First-principles data

Q: What does DD-RSH-CAM give for Fe substituting for Cd (Fe_Cd) in ordered Mg0.75Cd0.25Te (P-43m) (alloy with an ordered atomic arrangement) (remark: this method missed its lab check)?
A: The max. stable charge state q is 1 e and the minimum stable charge q_min is 0.00 e.

Task: estimate the HSE06 result for an O atom (bonded to 2 Si at 1.63 to 1.67 Å with an angle of 116°; 3.1 Å from the defect's centre; 0.4 Å into the amorphous SiO2 from the interface) at a Ge dangling bond (backed by two Si and one Ge) (charge +1; 1.8 Å into the Si0.75Ge0.25 from the interface) in a stack of SiO2 on relaxed Si0.75Ge0.25(001) (remark: one small model of the interface; the alloy is an ordered stand-in).
Answer: q_O (IAO, ground state) -0.89 e

Task: estimate the harmonic transition-state theory on r2SCAN+rVV10//rev-vdW-DF2 result for the reaction Co(tmeda)Cl2* → CoCl2* + tmeda* on Si-terminated CoSi2(111) precovered with 2.7 N(CH3)2 per nm² (1.49 nm² cell, tmeda: tetramethylethylenediamine) (remark: the same calculation in rev-vdW-DF2 missed its lab check on clean surfaces' barriers; DFT didn't follow the whole path; may be too fast, as any rise to the separated fragments isn't counted; further bonds break past the saddle).
Answer: base-10 logarithm of the reaction probability per incident gas molecule at 300 °C, if not blocked by the layer -2.8

Q: What does r2SCAN give for the Sn-Cu pair (Sn_Hf–Cu_i) in monoclinic HfO2 (P21/c) (charge state +1) (remark: such values missed their lab check)?
A: The O 1s EB(defective) − EB(pristine) in the initial-state picture for an atom 1.7 Å from the defect centre is 0.90 eV, the ΔEB(O 1s) relative to the perfect crystal (initial state, mean of 2 atoms 1.9 Å from the defect centre) is 0.48 eV, the O 1s EB(defective) − EB(pristine) in the initial-state picture for an atom 2.3 Å from the defect centre is -0.12 eV, the initial-state ΔEB(O 1s), defective minus perfect crystal, for a single atom 2.9 Å from the defect centre (lower signed value of 2 site types there) is 0.76 eV, the initial-state O 1s core-level binding energy shift relative to the pristine crystal for an atom 2.9 Å from the defect center (higher value of 2 inequivalent site types at that distance) is 0.86 eV and the O 1s EB(defective) − EB(pristine) in the initial-state picture for an atom 3.0 Å from the defect centre is 0.46 eV.

Task: estimate the r2SCAN+rVV10 result for 4-atom Sb cluster on the Ir(111) surface (unreacted with the surface) (remark: this method missed its lab check).
Answer: energy of the heaped or upright form relative to the flat-lying form 3.33 eV

Q: What does RPBE on r2SCAN geometries give for Ta-site Pd in amorphous Ru37Ta37N26 (sample mean, one value per site) (remark: not checked against measurements; a learned potential made the glass; only 2 sites gave a value; sites were chosen for an easy hop of the host's atom)?
A: The jump barrier into an adjacent tantalum vacancy is 1.09 eV.

Task: estimate the PBEsol result for a kink in the A step (close-packed, with a square microfacet) on the (111) surface of Al (Fm-3m) (unreconstructed, from the vicinal (15 13 23) surface with kinks 12.8 Å apart and terraces 9.3 Å wide, for the Al atom with 6 neighbours within 3.41 Å).
Answer: displacement Δz from the ideal bulk site along the outward normal of the vicinal surface -0.10 angstrom and mean bond strain with respect to the bulk crystal -2.5 %

Q: What does rev-vdW-DF2 give for the band of the symmetric Ru-Al stretch of Al bonded to three Ru (one mode per cell) at the reacting site after the step AlMe2* → AlMe* + Me* (earlier: AlMe3 monomer dissociates at its bond to Me) on bare Ru(0001) (1.0 nm² cell) (remark: not checked against measurements; one Me had left the Al atom beforehand, which the equation doesn't show; the product may have lower forms)?
A: The per-cell infrared absorption intensity for light polarized normal to the surface is 0.1 km/mol.

Q: What does harmonic transition-state theory on r2SCAN+rVV10//rev-vdW-DF2 give for the reaction Ni(Me-amd)2* → Ni(CH3NC(CH3)NCH2)(Me-amd)* + H* on Al/Ni-terminated NiAl(110) precovered with 7.3 CH3 per nm² (1.64 nm² cell, Me-amd: N,N'-dimethylacetamidinate) (remark: the same calculation in rev-vdW-DF2 missed its lab check on clean surfaces' barriers; the surface itself rearranges; a bond is so stretched that an adsorbate may be little more than its pieces; the layer rearranges into a higher form than its reference, and a lower one may exist; the barrier may be far too high, as the path may not begin at the reactant's lowest pose; may be too fast, as any rise to the separated fragments isn't counted)?
A: The base-10 logarithm of the forward reaction rate constant in s⁻¹ at 200 °C is -2.7, the base-10 logarithm of the forward reaction rate constant in s⁻¹ at 300 °C is 0.0 and the base-10 logarithm of the forward reaction rate constant in s⁻¹ at 400 °C is 1.8.

Task: estimate the r2SCAN result for the Sb-Si pair (Sb_Si–Si_i) in diamond cubic Si (Fd-3m) (spin magnetic moments of 1 and 0 μB in charge states +2 and +1, respectively) (remark: it has rearranged away from the named sites; the pair isn't bound at some charges; such values missed their lab check).
Answer: full width at half maximum of the emission band at 0 K for electron capture at charge +2 0.11 eV

Task: estimate the optB86b-vdW on r2SCAN geometries result for Ca substituting for Si (Ca_Si) in ZrSi2 (zirconium silicide) (Cmcm) (most stable of the symmetry-inequivalent sites) (remark: not checked against measurements).
Answer: solution energy of Ca relative to bulk Ca and bulk Si 1.98 eV

Q: What does ωB97M-V/SMD//B3LYP-D4 give for the oxidation by aqueous H2O2 of the Si–Si bond in silicon modeled as a Si(OH)3–Si(SiH3)3 cluster (3 extra explicit H2O, [etchant] = 1 M, multistep oxidation pathway) (remark: this method missed its lab check)?
A: The electronic part (gas phase) of the Gibbs activation barrier at 25 °C is -16.3 kJ/mol, the continuum solvation contribution to the Gibbs energy of activation at 25 °C is 44.7 kJ/mol, the contribution of the zero-point energy change to the free energy of activation at 25 °C is 4.4 kJ/mol, the thermal enthalpy contribution to the Gibbs free energy of activation at 25 °C is -4.5 kJ/mol and the −TΔS contribution to ΔG‡ at 25 °C is 64.9 kJ/mol.

Q: What does LAK on r2SCAN geometries give for an O atom (bonded to 1 In, 1 Ga and 1 Zn; 2.77 Å from the defect) at an O vacancy with one H 3.2 Å away (charge -1; as H on metal; the missing O was bonded to 3 In and 1 Ga; the metals nearest to the vacant site are Zn at 1.4 Å, In at 1.8 Å, In at 2.3 Å, Ga at 3.0 Å and Ga at 3.5 Å) in amorphous InGaZnO4 of low density (5.53 g/cm³) (remark: such values missed their lab check; a learned potential made the glass; metals trap two of the electrons, and in HSE06 such forms are almost never as stable as charge +1; includes a lasting rearrangement of the glass; the sign means little, as η is near 1)?
A: The NQCC C_Q for ¹⁷O is -4.87 MHz.

Q: What does r2SCAN give for an O atom (bonded to 1 In and 2 Ga; to 2 In and 2 Ga without the defect; 2.29 Å from the defect) at an O vacancy holding two H (charge 0; as two H on metals; the missing O was bonded to 2 In and 2 Ga; nearest metals Ga at 1.6 Å, Ga at 1.9 Å, In at 2.9 Å, In at 3.4 Å and In at 3.5 Å) in amorphous In-Ga-Zn oxide (In:Ga:Zn = 3:2:1) (remark: such values missed their lab check; a learned potential made the glass; includes a lasting rearrangement of the glass)?
A: The NQCC C_Q for ¹⁷O is 5.32 MHz and the electric-field-gradient (EFG) asymmetry η is 0.36.

Task: estimate the ωB97M-V//ωB97X-D3(BJ) result for the gas-phase dissociation Si(OMe)3(acac) → Si(OMe)2(acac) + OCH3 (acac: acetylacetonato) (remark: not checked against measurements).
Answer: 0 K bond dissociation energy 3.02 eV

Task: estimate the DD-PBE0 on HSE06 geometries result for B on Al's site next to interstitial N in wurtzite AlN (P63mc) (charge +2, spin 1/2, about Cs symmetry, nucleus: Al with 4 N at 1.85 to 2.09 Å, 2.98 Å from the atom with the most spin, mean of 2 alike) (remark: the isotropic part lacks core polarization).
Answer: isotropic hyperfine parameter a for ²⁷Al 29.3 MHz and ²⁷Al dipolar hyperfine coupling b (A∥ = a_iso + 2b) 4.31 MHz

Task: estimate the HISS result for an O vacancy near the interface of amorphous Al2O3 on monolayer WSe2 (1.7 Å into the a-Al2O3 from interface 1) (remark: one site in one model; one charge is only metastable; the same calculation in HSE06 missed its lab check).
Answer: (+1/0) charge transition level above the VBM of monolayer WSe2 -0.06 eV

Q: What does LAK on r2SCAN geometries give for an O atom (bonded to 1 Ga and 2 Zn; 3.87 Å from the defect) at an O vacancy holding two H (charge +2; as one H on metal and a hydroxyl; the missing O was bonded to 2 Ga and 1 Zn; nearest metals Ga at 1.8 Å, Zn at 2.2 Å, Ga at 2.9 Å, Zn at 3.1 Å and Ga at 3.2 Å) in Ga-Zn-O in the amorphous phase (Ga:Zn at. ratio 1:1) (remark: such values missed their lab check; a learned potential made the glass)?
A: The NQCC C_Q for ¹⁷O is 3.51 MHz.

Task: estimate the HSE06 result for Pt substituting for Ga (Pt_Ga) in wurtzite GaN (P63mc) (charge -1, spin 1, about C3v symmetry, nucleus: Ga with 4 N at 1.93 to 1.95 Å, 6.38 Å from the atom with the most spin, mean of 6 alike) (remark: the isotropic part lacks core polarization).
Answer: smallest-magnitude principal value of the ⁶⁹Ga hyperfine tensor 2.62 MHz, ⁶⁹Ga A-tensor eigenvalue of intermediate magnitude 2.68 MHz and largest-magnitude principal value of the ⁶⁹Ga hyperfine tensor 3.41 MHz

Task: estimate the RPBE result for a dangling bond on an As atom bonded to two Ga and one As, near the interface of Al2O3 deposited on the As-terminated GaAs(001) surface (1.2 Å into the GaAs from interface 1, the upper As-terminated (001) face of GaAs against Al2O3, total charge 0, reaction: As• + H2O → As-OH + H) (remark: one path at one site in one model; the released atom ends up bonded, not free; not checked against measurements).
Answer: Ea,fwd 0.82 eV, energy of the transition state relative to the final state 0.93 eV and reaction energy (negative = exothermic) -0.11 eV

Q: What does r2SCAN give for a regular Si-Si bond plus N near the SiO2-on-Si(001) interface (0.2 Å into the a-SiO2 from interface 2) (remark: one site in one model; not checked against measurements)?
A: The ΔE_pass (molecular N2 reference, EF at Si midgap, negative if exothermic) is -0.34 eV and the energy change on passivation by NH3, giving off 3/2 H2, with the Fermi level at the centre of the silicon band gap (negative if energy is released) is 0.65 eV.

Q: What does rev-vdW-DF2 give for the reaction MoCp2Cl2* → MoCp2Cl* + Cl* on Mo(110) precovered with 11.4 H per nm² (A = 1.75 nm²)?
A: The dTS(Mo-Cl), breaking bond is 3.06 angstrom, the ν‡ (magnitude of the imaginary frequency, fixed slab) is 34 cm^-1, the net charge on the adsorbate at the saddle point (Bader partitioning) is -0.55 e and the zero-point energy contribution to the forward activation barrier is -0.02 eV.

Q: What does HSE06 ΔSCF on r2SCAN geometries give for the O atom (of those within 4 Å) whose 1s level changes most at an O vacancy (charge 0) in Ga-Zn-O in the amorphous phase (Ga:Zn at. ratio 5:1) (remark: not checked against measurements; a learned potential made the glass; some sites include a lasting rearrangement of the glass)?
A: The O 1s XPS binding-energy shift from the element's average in the defect-free film (mean over the 7 sites 3-fold coordinated by Ga) is -0.23 eV and the O 1s core-level binding energy shift relative to the O average in the defect-free film, averaged over the 3 sites bonded to 3 Ga and 1 Zn is -0.05 eV.

Q: What does rev-vdW-DF2 give for gaseous AlC12H24N3Si2, the monomer of Al2(C11H21N3Si2)2(Me)2 (C11H21N3Si2 has SMILES C[Si](C)(C)N=c1cccc([N-][Si](C)(C)C)[n-]1) (from the crystal with space group P21/c, 4 formula units per primitive cell)?
A: The dipole moment is 5.24 D.